Computed values

| crystal | symmetry | theory | result |
|---|---|---|---|
| Sc3ZrRu4 | R-3m | r2SCAN | shortest Zr–Ru distance 2.75 Å; shortest Sc–Ru distance 2.76 Å |
| C16H9F4IN4O | P-1 | r2SCAN+rVV10 | NN C–C separation 1.38 Å; shortest C–I distance 2.09 Å |
| Sc4BiSb2Te | P2/m | r2SCAN+rVV10 | shortest Sc–Sb distance 2.90 Å; shortest Sc–Bi distance 2.97 Å; shortest Sc–Te distance 2.98 Å |
| Mg2ZrNbN4 | P2/m | r2SCAN | shortest Nb–N distance 2.15 Å; shortest Zr–N distance 2.21 Å; shortest Mg–N distance 2.22 Å |
| CaLu2O4 | Cmcm | r2SCAN | shortest Lu–O distance 2.15 Å; shortest Ca–O distance 2.29 Å |
| MnRuAl2 | P4/mmm | r2SCAN | shortest Ru–Al distance 2.58 Å; shortest Mn–Al distance 2.65 Å |
| Fr2PtO2 | I4/mmm | r2SCAN+rVV10 | shortest Pt–O distance 1.84 Å; shortest Fr–O distance 3.10 Å |
| CaPuCl6 | R-3 | r2SCAN+U | shortest Pu–Cl distance 2.61 Å; shortest Ca–Cl distance 2.75 Å |
| Y5Ga3 | C2/m | r2SCAN | NN Ga–Ga separation 2.83 Å; shortest Y–Ga distance 3.01 Å |
| CuZn7 | P-6m2 | r2SCAN | shortest Cu–Zn distance 2.61 Å; NN Zn–Zn separation 2.63 Å |
| Cu5Au2Zn | I4/mmm | r2SCAN | NN Cu–Cu separation 2.50 Å; shortest Cu–Zn distance 2.50 Å; shortest Cu–Au distance 2.66 Å |
| MgPd6Ag3 | P21/m | r2SCAN | shortest Mg–Pd distance 2.69 Å; NN Pd–Pd separation 2.75 Å; shortest Pd–Ag distance 2.78 Å |